Formula; Space group; System; Method; Substitution energy E_sub [eV]
NaAgF2; R-3m; Hg substituting for Na, 1 in 7; SevenNet-l3i5 (machine-learned potential); 3.89